Compound  Space group  Functional  Result
C8H12Cl3N5Os  C2/c  r²SCAN+SOC  E_g (r2SCAN+SOC) 2.13 eV
intermetallic Ta3MoMn2  P4/mmm  r²SCAN  magnetic moment per atom 0.05 μ_B/atom
intermetallic Mg2Pd2Al  Immm  r²SCAN  average atomic basin volume of magnesium from Bader analysis 6.4 Å^3; average atomic basin volume of palladium from Bader analysis 31.3 Å^3; average atomic basin volume of aluminum from Bader analysis 11.0 Å^3
BaEuH2Br2  P4mm  r²SCAN  occupied H 1s band center relative to the valence band maximum -3.54 eV; Br 4p PDOS per atom integrated over occupied states 5.6; occupied Br 4p band center relative to the valence band maximum -4.94 eV
C36H36Fe2O2S2Sn  P1  r²SCAN+rVV10 shifted to the HSE06 gap  direct absorption edge (α = 1 μm⁻¹) 4.46 eV; calculated absorption threshold measured from the band-gap energy 0.09 eV; direct absorption edge (α = 10 μm⁻¹) 5.43 eV; direct contribution to the absorption coefficient at 589 nm 0.00 per μm; ideal solar cell efficiency for a 0.5 μm thick absorber with direct absorption only 0.0 %
intermetallic YHf2Rh2  I4/mmm  r²SCAN  density of states at the Fermi level 0.91 per eV per atom
Ce8VS17  C2/m  r²SCAN  b-axis hole mass m_h,b 5.8 m0; m_h* (4° from c) 10 m0; hole effective mass at 4° from the a* axis 33 m0
CoGa2IO8  Cmmm  r²SCAN  volume 10.2 A^3/atom
LaBi2F11 (lanthanum bismuth fluoride)  Ibam  r²SCAN  L* (CIELAB colour) 23; CIELAB red-green coordinate a* -4; CIELAB yellow-blue coordinate b* -10; CIELAB chroma C* 10
intermetallic SrAg7Zn5  Imm2  r²SCAN  Sr-4d N(E_F) per eV per Sr atom 0.64; Ag-4d N(E_F) per eV per Ag atom 0.039; Zn-3d N(E_F) per eV per Zn atom 0.007
Rh2GeSb  Pmc21  r²SCAN  incompressibility 154 GPa
TlHgScBr6 (thallium mercury scandium bromide)  P312  r²SCAN+rVV10  Tl 6s PDOS per atom integrated over occupied states 2.0; occupied Tl 6s band center relative to the valence band maximum -3.39 eV; Tl 6p PDOS per atom integrated over occupied states 0.8; Hg 5d PDOS per atom integrated over occupied states 10; occupied Hg 5d band center relative to the valence band maximum -5.86 eV; Sc 3d PDOS per atom integrated over occupied states 1.5
SrRh6SbAs3  P-6m2  r²SCAN  ħω_p (intraband, unscreened) 2.81 eV; unscreened plasma energy (minimum over polarisation directions) 2.75 eV; lowest plasmon excitation energy 17.86 eV; solar absorptance of an opaque sample 46 %; daylight transmittance of a 10 nm film 20 %; energy width ΔE of the hyperbolic window 0.00 eV
HfCuGe (hafnium copper germanide)  Pnma  r²SCAN  volume 15.7 A^3/atom
KCaMoF6 (potassium calcium molybdenum fluoride)  P-31c  HSE  calculated energy gap 4.57 eV
NaTiIO6  P-31c  r²SCAN  electron DOS mass m_de 1.6 m0; N_c at 300 K 5.2e+19 cm^-3; gap to the next-higher conduction band 0.00 eV; hole mass 6.1 m0; valence-band density-of-states effective mass 17 m0; hole effective density of states (Nv) at 300 K 1.8e+21 cm^-3
Tutton salt Tl2Co(SeO4)2·6H2O  -  r²SCAN+U  Tl 6s PDOS per atom integrated over occupied states 2.0; occupied Tl 6s band center relative to the valence band maximum -2.84 eV; Tl 6p PDOS per atom integrated over occupied states 0.4; occupied Tl 6p band center relative to the valence band maximum -2.96 eV; Co 3d PDOS per atom integrated over occupied states 7.2; occupied Co 3d band center relative to the valence band maximum -1.93 eV
Cs3BiCl6 (cesium hexachlorobismuthate(III))  C2/c  r²SCAN+rVV10  average atomic basin volume of cesium from Bader analysis 38.3 Å^3; average atomic basin volume of bismuth from Bader analysis 20.1 Å^3; average atomic basin volume of chlorine from Bader analysis 34.8 Å^3
intermetallic Ni3Al4  Ia-3d  r²SCAN  shortest Ni–Al distance 2.42 angstrom
Sr4CrTaO8  Cmmm  r²SCAN+U  C44 68.3 GPa; C55 108 GPa; C66 69.8 GPa
intermetallic ScTi3Rh4  P4/mmm  r²SCAN  modulus of elasticity in shear 49.0 GPa; Young's modulus (Y) 135 GPa; Poisson ratio (ν) 0.38; crystal density 8.20 g/cm3; B 184 GPa; elastic anisotropy index Aᵁ 0.38
Ca2NiIr3Sb4 (calcium nickel iridium antimonide)  P-4m2  r²SCAN  Ni 3d PDOS per atom integrated over occupied states 9.0; barycentre of the filled part of the Ni 3d band referenced to the Fermi energy -1.71 eV; Ir 5d PDOS per atom integrated over occupied states 8.4; barycentre of the filled part of the Ir 5d band referenced to the Fermi energy -2.96 eV; Sb 5s PDOS per atom integrated over occupied states 1.6; barycentre of the filled part of the Sb 5s band referenced to the Fermi energy -10.40 eV
intermetallic Y4Co4In  C2/m  r²SCAN  principal component of the electric field gradient at the indium site 13.8 ×10²¹ V/m²; EFG asymmetry parameter η at the In site 0.35; absolute value of eQV_zz/h at the indium nucleus 258 MHz; frequency of the uppermost In NQR line 42.6 MHz
ScMnFeB2 (scandium manganese iron boride)  I-4m2  r²SCAN  average Sc Bader charge 1.64 e; average Mn Bader charge 0.32 e; average Fe Bader charge 0.00 e; average B Bader charge -0.98 e
La3Co4Ni2  C2/m  r²SCAN  modulus of elasticity in shear 29.9 GPa; Young's modulus (Y) 80.3 GPa; Poisson ratio (ν) 0.34; crystal density 7.23 g/cm3; B 84.1 GPa; elastic anisotropy index Aᵁ 0.24
ThHg2Cd  Fm-3m  r²SCAN  shortest Hg–Cd distance 3.17 angstrom; shortest Th–Hg distance 3.17 angstrom
intermetallic Ca4Pd2Ga3  C2/m  r²SCAN  Ca-3d N(E_F) per eV per Ca atom 0.34; Pd-4d N(E_F) per eV per Pd atom 0.17; Ga-4s N(E_F) per eV per Ga atom 0.039; Ga-4p N(E_F) per eV per Ga atom 0.52
Rb3InSi5O12(OH)2  Cc  HSE  calculated energy gap 6.06 eV
intermetallic Sc2MgAu  P4/mmm  r²SCAN  average atomic basin volume of scandium from Bader analysis 13.3 Å^3; average atomic basin volume of magnesium from Bader analysis 9.3 Å^3; average atomic basin volume of gold from Bader analysis 38.9 Å^3
intermetallic Ca3AgIn12  P4/mmm  r²SCAN  free-carrier plasma frequency 5.95 eV; RMS Fermi velocity 9.39 ×10⁵ m/s; ρ·λ 13.9 ×10⁻¹⁶ Ω m²; lowest free-carrier plasma energy 4.91 eV; largest principal value of ω_p 6.41 eV; ρλ along the most favorable axis 12.1 ×10⁻¹⁶ Ω m²
FeIr2  C2/m  r²SCAN  Fe 3d PDOS per atom integrated over occupied states 6.5; barycentre of the filled part of the Fe 3d band referenced to the Fermi energy -3.47 eV; Ir 5d PDOS per atom integrated over occupied states 7.9; barycentre of the filled part of the Ir 5d band referenced to the Fermi energy -3.66 eV
Mo6AlSn  Pm-3  r²SCAN  400–700 nm absorption cross section per volume of a sphere in water in the small-particle limit 9.4 μm²/μm³; 700–1350 nm absorption cross section per volume of a sphere in water in the small-particle limit 3.8 μm²/μm³